crystal & symmetry & case & theory & remark & result \\
\hline
L12 Fe$_3$Ga & - & -0.75% uniaxial strain along [111] & MN15-L & - & magnetic moment 1.95 μB/atom \\
WZrSTe$_3$ & P3m1 & - & rVV10 & - & bulk modulus B 35 GPa \\
TaIrCo$_2$ & Amm2 & - & MACE-MPA-0 (machine-learned potential) & without LO-TO splitting & top zone-centre optical mode 240 cm^-1 \\
Mg3ZnSeTe3 & P3m1 & - & HSE06 hybrid DFT & - & photon energy at which the absorption coefficient reaches 10 μm⁻¹ 3.684 eV; R(589 nm) 18.42 %; real refractive index (589 nm) 2.504; extinction coefficient k at 589 nm 0.000; real refractive index (193 nm) 2.118; extinction coefficient k at 193 nm 2.220 \\
ZnLuAlTe$_4$ & I-4 & - & DFT (PBEsol) & - & Debye characteristic temperature from elastic data 121.1 K \\
In$_2$Ga$_5$P$_5$Sb$_2$ & R3m & at 1 GPa & PET-OMAD-S (machine-learned potential) & - & volume 23.5 A^3/atom \\
SrMnNiAs$_2$ & I-4m2 & - & r2SCAN meta-GGA & - & bulk modulus B 60 GPa \\
FeB-type zirconium monogermanide & - & - & r2SCAN meta-GGA & - & volume 18.8 A^3/atom \\
CoGeF$_4$ & Pmn2$_1$ & - & HSE06 hybrid DFT & - & calculated bandgap energy 4.76 eV \\
Ta$_2$CrOs & P4/mmm & - & HISS & - & calculated bandgap energy 0.00 eV \\
SiPtGe & Pnma & - & LAK & - & N(E) within ~0.4 eV of E$_F$ 0.384 states/eV per atom \\
V$_4$Fe$_5$Ge & P4/mmm & - & r2SCAN meta-GGA & doubtful & magnetic moment 0.49 μB/atom \\
Co$_3$Pd$_2$Ni$_3$ & P3m1 & - & r2SCAN meta-GGA & doubtful: it includes the strain energy of another functional's geometry & E$_f$ 0.08 eV/atom \\
FeCo$_2$Ga$_3$ & P4/mmm & +3% biaxial strain in the (001) plane, other dimensions held & r2SCAN meta-GGA & doubtful: the average over energy may be far from the value at the Fermi level itself, and can even change the other way & N(E) within ~0.2 eV of E$_F$ 0.625 states/eV per atom \\
BaAgNaSe$_2$ & Cmme & - & HSE12+SOC & - & calculated bandgap energy 2.16 eV \\
Nb8Mo & I4/mmm & - & DFT (PBEsol) & - & volume 17.2 A^3/atom \\
PtCu$_6$In & P-6m2 & - & r2SCAN-L & doubtful: it includes the strain energy of another functional's geometry & E$_f$ -0.05 eV/atom \\
Ru$_2$Pd$_3$Pt$_3$ & C222 & - & PBEsol+SOC & - & volume 14.4 A^3/atom \\
xenon tetrafluoride (XeF$_4$) & I4/m & - & PBEsol+D3(BJ) & without LO-TO splitting & top zone-centre optical mode 527 cm^-1 \\
Rh3Co5 & I-4m2 & - & PET-OMat-S (machine-learned potential) & - & arithmetic mean of the Voigt and Reuss shear moduli 91.22 GPa; Young's modulus E in the Hill approximation 202.8 GPa; elastic modulus C$_{11}$ 153.3 GPa; elastic modulus C$_{12}$ 58.55 GPa; elastic modulus C$_{13}$ 49.77 GPa; elastic modulus C$_{33}$ 160.8 GPa \\
SrYLuF$_8$ & C2/m & - & r2SCAN meta-GGA & - & m$_e$* 0.78 mₑ \\
W$_5$Nb & P4/mmm & - & rMS-RPBEl & - & volume 16.1 A^3/atom \\
Mn3Au11 & C2/m & - & MS-PBEl & doubtful: it includes the strain energy of another functional's geometry & E$_f$ -0.23 eV/atom \\
TlTiSe$_2$ & C2/c & - & vdW-DF-C09 & doubtful: the gap is so narrow that the bands may be crossed or inverted & calculated bandgap energy 0.11 eV \\
BaAl$_2$SnO$_6$ & R-3 & - & r2SCAN meta-GGA & - & volume 14.2 A^3/atom \\
Zr$_5$Te$_4$ & I4/m & -4.5% biaxial strain in the (001) plane & CHGNet 0.3.0 (machine-learned potential) & - & E$_{strained}$ − E$_{unstrained}$ 20.42 meV/atom; average in-plane stress (σ$_{xx}$ + σ$_{yy}$)/2 (tensile > 0) -2.625 GPa \\
Pb4CdS3Se2 & R3m & +1.5% biaxial strain in the (11-20) plane & DFT (PBEsol) & - & E$_{strained}$ − E$_{unstrained}$ 2.919 meV/atom; average in-plane stress (σ$_{xx}$ + σ$_{yy}$)/2 (tensile > 0) 1.252 GPa \\
RhNi$_3$Cu$_3$Al & R3m & - & mBEEF & doubtful: it includes the strain energy of another functional's geometry & E$_f$ -0.10 eV/atom \\
Fe$_4$CoNi$_3$B$_4$ & Amm2 & - & PET-OMat-S (machine-learned potential) & - & E$_f$ -0.26 eV/atom \\
Cd$_3$STe$_2$ & Imm2 & - & Stillinger-Weber (force field) & - & volume 30.7 A^3/atom \\
niobium carbide (NbC) & P-6m2 & +1.6% uniaxial strain along [0001], other dimensions held & SCAN & - & N(E) within ~0.2 eV of E$_F$ 0.816 states/eV per atom; average Fermi velocity 3.667 10⁵ m/s \\
LaHgPb & P6$_3$mc & on the lattice of EuHgPb & DFT (PBEsol) & - & calculated bandgap energy 0.00 eV \\